We ran LAK on RuGe (No. 216) and found that its ΔE relative to P213 is 632.2 meV/atom.